DFT results

Task: estimate the DFT-PBEsol result for the copper fluoride CuF₂ (space group Pbcn, no. 60).
Answer: frontier d-electron bandwidth W 2.74 eV, dominant hopping parameter t for the frontier d bands 0.320 eV, dimension of the network formed by the dominant hoppings t_ij 3 and frontier d-level spread 1.25 eV

Q: What does DFT-r2SCAN give for LaNi5P3 (space group Cmcm)?
A: The total magnetic moment per atom is 0.00 μB/atom.

Q: What does DFT-PBE give for the chromium titanium telluride Cr₂TiTe₄ (space group C2/m, no. 12)?
A: The largest atomic magnetic moment is 3.21 μ_B, the saturation magnetization is 0.51 T, the magnitude of the spin polarization at the Fermi level is 32 % and the lowest energy among non-FM spin configurations, referenced to FM is 27 meV per magnetic atom.

Q: What does DFT-r2SCAN give for V₂CN (space group P6₃/mmc, no. 194)?
A: The calculated density is 6.09 g/cc, the E_coh per atom is 6.29 eV/atom and the total density of states (TDOS) at E_F is 0.54 per eV per atom.

Q: What does r2SCAN+U give for the rubidium cobalt oxide RbCo₃O₆ (space group C2/m, no. 12)?
A: The calculated density is 4.35 g/cc and the E_hull (compound itself excluded from the hull) is -8 meV per atom.

Q: What does DFT-PBE give for Nb₄SiB₄ (space group Immm, no. 71)?
A: The V/N is 11.6 Å^3/atom.

Q: What does r2SCAN+rVV10 give for SnICl (space group Pmn21)?
A: The total magnetic moment per atom is 0.00 μB/atom.

Task: estimate the r2SCAN+U result for the sodium copper manganese chloride Na₂Cu₂Mn₂Cl₁₁ (space group P1̄, no. 2).
Answer: total magnetic moment per atom 0.41 μB/atom